At the RPBE level, a Mn3Co3Ga2(001) slab (space group Pmmm) shows an energy of hydrogen adsorption with the revised Perdew–Burke–Ernzerhof (RPBE) functional of -0.48 eV, an E_ads of OH (RPBE) of -0.65 eV and a difference in adsorption energy (H minus OH) calculated with the RPBE functional of 0.17 eV.